- rhombohedral B₁₃C₂, point defect Ga_{B} (next to 5 B and 1 C), substituted fraction x = 1/52: optB86b-vdW (remark: doubtful: it includes the strain energy of another functional's geometry) substitution energy 2.4 eV
- La2YSb2 in P4/mbm, Ga substituting for Sb, 1 in 16: r2SCAN+SOC (remark: doubtful: it includes the strain energy of another functional's geometry) substitution energy 1.4 eV